RPBE-D3//r²SCAN+rVV10 run on Si2Cl6 adsorbed on aminated monoclinic HfO2(001), with 3.8 bridging NH2 and 3.8 bridging OH per nm², coverage 0.95 per nm², intact (remark: not checked against measurements; the surface is metastable, as it has a lower form) finished: energy of adsorption, negative when adsorption is favorable = -1.16 eV
HSE06 hybrid DFT run on α-quartz SiO2 (P3221), F on O's site next to S on O's site, net spin 1 μB at charge 0 and 0 μB at charge -1, in a metastable form at charge 0 (remark: it has rearranged away from the named sites; one charge is never the lowest (negative U); other motions may carry the capture; the carrier moves to other atoms on the way, and a lower barrier may exist; one vibration describes it poorly; such barriers missed their lab check, and real ones can be far lower) finished: hole capture barrier from Marcus theory (initial charge state -1) = 0.31 eV